{"compound": "K2AgMnBr6", "space_group": "C2/m", "system": "spins alternating (110) planes", "method": "GGA-PBEsol", "mean atomic volume [Å^3/atom]": 28.7}
{"compound": "trigonal ZnCd3S2Te2", "space_group": "P3m1, no. 156", "method": "GGA-PBEsol", "K0 [GPa]": 52}
{"compound": "rhombohedral MgLiSeH", "space_group": "R-3m, no. 166", "method": "GGA-PBEsol", "harmonic average of the effective mass of holes over crystal directions [mₑ]": 0.679}
{"compound": "Hf4IrRhCo2", "space_group": "Amm2", "method": "MACE-MPA-0 (machine-learned potential)", "mean atomic volume [Å^3/atom]": 17.1}
{"compound": "PdF2-type NiF2", "space_group": "Pa-3, no. 205", "system": "↑↑↓↓ spin order", "observed": "NiF2 (P42/mnm): band gap 9.0 eV; NiF2 (tetragonal, P42/mnm): ordered moment 2 μB (for Ni, 23 K)", "method": "HSE06", "computed min. direct gap [eV]": 5.928, "largest on-site spin moment [μ_B]": 1.792, "energy measured from the state obtained with initially parallel spins [meV per Ni atom]": -10.02}
{"compound": "Sc4TiMnPt6", "space_group": "P-3m1", "system": "on the lattice of Sc4TiMnNi6", "method": "r²SCAN", "mean NN distance [Å]": 2.600, "mean distance between the platinum site and the 12 closest atoms [Å]": 2.705}
{"compound": "Mg3ZnSe2Te2", "space_group": "R3m", "method": "GGA-PBEsol", "K0 [GPa]": 45}
{"compound": "tetragonal WTiSi4", "space_group": "P4/nmm, no. 129", "method": "HSE06", "remark": "doubtful: it includes the strain energy of another functional's geometry", "ΔEf [eV/atom]": -0.38}
{"compound": "tetragonal Ga2S3", "space_group": "I4_1md, no. 109", "method": "GGA-PBEsol", "electron band mass [mₑ]": 0.27}
{"compound": "monoclinic HfLi2K2S4", "space_group": "C2/m, no. 12", "method": "GGA-PBEsol", "remark": "doubtful", "electron band mass [mₑ]": 0.48}
{"compound": "monoclinic SiCl4", "space_group": "C2/c, no. 15", "method": "r²SCAN+D3(BJ)", "electron band mass [mₑ]": 0.71}
{"compound": "cubic FeLaO3", "observed": "FeLaO3 (orthorhombic, Pnma): density 6.63 g/cm³", "method": "r²SCAN", "volumetric mass density [g cm⁻³]": 6.872, "mean NN distance [Å]": 2.104, "lattice parameter a [Å]": 3.885, "mean distance between the iron site and the 6 closest atoms [Å]": 1.943}